First-principles data

[PBEsol+DMFT] ThCr2Si2-type TbFe₂Ge₂: largest lasting moment of a d shell in the paramagnet = 0.567 μB, largest instantaneous moment of a d shell = 1.822 μB, mass enhancement of the quasiparticles = 1.631
[r²SCAN] BaAgCuSeS in C2/m, monoclinic (remark: doubtful): electron effective mass = 0.51 electron masses
[HSE06] Mg2Ga2Al3 in C2/m, (100) surface, 14.2 Å film (remark: doubtful: it includes the strain energy of another functional's geometry): surface energy = 0.7 J/m²
[BEEF-vdW] (112̄0) PtAgCu₂ surface in R3̄m, rhombohedral, 4.1-Å-thick slab (remark: doubtful: it includes the strain energy of another functional's geometry): surface energy = 1.4 J/m²